formula & symmetry & system & method & remark & ionization energy [eV] \\
\hline
GaCl2 & Pnna & (001) surface, 14.2 Å film & PBEsol & - & 7.00 \\
GaP & - & (110) film, about 12 Å thick & PW91 & - & 5.18 \\
K$_{2}$Pb$_{2}$PSb & P3m1 & (11$\bar{2}$0)-oriented surface, 6.7 Å film & LDA & - & 3.66 \\
GeSb2SeTe3 & R3m & sheet, 1 layer & HSE06@PBE & doubtful & 4.99 \\